Computed values

GeSiS3 (P21/c) by r2SCAN → shear elastic modulus 10 GPa, E 24 GPa
Ba<sub>2</sub>MnTiO<sub>5</sub> (Ima2, #46) by r2SCAN+U → shear elastic modulus 54 GPa, E 135 GPa
LuTiSbO<sub>6</sub> (P312, #149) by r2SCAN → shear elastic modulus 83 GPa, E 215 GPa
chalcopyrite AgInS<sub>2</sub> by r2SCAN+rVV10 → shear elastic modulus 13 GPa, E 38 GPa
ZrOSe (P2<sub>1</sub>3, #198) by r2SCAN → shear elastic modulus 55 GPa, E 145 GPa
ZnInAlSe<sub>4</sub> (I-4, #82) by r2SCAN+rVV10 → shear elastic modulus 23 GPa, E 58 GPa
Hf<sub>3</sub>Ni<sub>3</sub>Sb<sub>4</sub> (I-43d, #220) by r2SCAN+rVV10 → shear elastic modulus 75 GPa, E 190 GPa
Cd<sub>3</sub>Zr<sub>2</sub>O<sub>7</sub> (Cmc2<sub>1</sub>, #36) by r2SCAN → shear elastic modulus 61 GPa, E 164 GPa
BaFe<sub>2</sub>(P<sub>2</sub>O<sub>7</sub>)F<sub>2</sub> (Pmmn, #59) by r2SCAN+U → shear elastic modulus 36 GPa, E 95 GPa
CsCuZrS3 (Cmcm) by r2SCAN+rVV10 → shear elastic modulus 31 GPa, E 77 GPa
Cs<sub>2</sub>Li<sub>3</sub>GaO<sub>4</sub> (Ibam, #72) by r2SCAN → shear elastic modulus 28 GPa, E 71 GPa
CsTlPb (Cm, #8) by r2SCAN → shear elastic modulus 7 GPa, E 18 GPa
PtTe (P42/mmc) by r2SCAN → shear elastic modulus 17 GPa, E 49 GPa
Li2BaSiS4 (I-42m) by r2SCAN+rVV10 → shear elastic modulus 25 GPa, E 63 GPa
PrAlGeH (P4/nmm, #129) by r2SCAN → shear elastic modulus 34 GPa, E 89 GPa
Ba2ZrS4 (P42/ncm) by r2SCAN+rVV10 → shear elastic modulus 17 GPa, E 48 GPa
Li<sub>3</sub>Cd<sub>2</sub>In<sub>3</sub> (Immm, #71) by r2SCAN → shear elastic modulus 19 GPa, E 49 GPa
Th<sub>2</sub>Zn<sub>2</sub>Te (R-3m, #166) by r2SCAN+rVV10 → shear elastic modulus 49 GPa, E 122 GPa
MgFeCrO<sub>4</sub> (Imma, #74) by r2SCAN → shear elastic modulus 72 GPa, E 190 GPa
perovskite CdSnO<sub>3</sub> by r2SCAN → shear elastic modulus 83 GPa, E 216 GPa
Zn<sub>2</sub>SiTe<sub>4</sub> (I-4, #82) by r2SCAN+rVV10 → shear elastic modulus 24 GPa, E 60 GPa